Simulation summary

* Li4RhH4 (space group I4/m, no. 87): PET-MAD-S 1.6 (machine-learned potential) E_f -0.4 eV atom⁻¹
* MgSiTe3 (space group R3m, no. 160), 2D form, thickness 1 layer: r²SCAN (remark: doubtful: it includes the strain energy of another functional's geometry) E_f -0.2 eV atom⁻¹
* TiMo7 (space group Cmmm, no. 65): r²SCAN E_f -0.1 eV atom⁻¹
* WC-type MoP: PET-OMAD-S (machine-learned potential) E_f -0.8 eV atom⁻¹
* MgSn3O4 (space group Pmm2, no. 25): LDA E_f -1.8 eV atom⁻¹
* orthorhombic Mo2NiB2: PBE (remark: doubtful: it includes the strain energy of another functional's geometry) E_f -0.5 eV atom⁻¹
* PbSbAsO6 (space group P-31c, no. 163): PBEsol E_f -1.4 eV atom⁻¹
* SnSeS, 2D form: PBE (remark: doubtful: it includes the strain energy of another functional's geometry) E_f -0.4 eV atom⁻¹
* Cs2HgCl4 (space group P21): vdW-DF-cx (remark: doubtful: it includes the strain energy of another functional's geometry) E_f -1.6 eV atom⁻¹
* NaLi2Sb (space group P63mc): PBEsol E_f -0.5 eV atom⁻¹
* Ta3W4Mo (space group Pmm2, no. 25): r²SCAN (remark: doubtful: it includes the strain energy of another functional's geometry) E_f 0.1 eV atom⁻¹
* GaAlNP (space group P3m1, no. 156): RPBE (remark: doubtful: it includes the strain energy of another functional's geometry) E_f -0.4 eV atom⁻¹